compound  space group  system  method  lowest optical phonon at the zone centre (negative if imaginary) [cm⁻¹]
Al3Pd2La  P6/mmm  -  PBEsol  112.9
RuS2  Pa-3  lattice fixed to that of FeS2  PET-OMat-S (machine-learned potential)  182.9
Al3PAsSb  Cm  +1.5% isotropic strain within the (001) plane  PBEsol  76.07
InN  F-43m  -4.5% isotropic strain within the (001) plane  PBE  437.9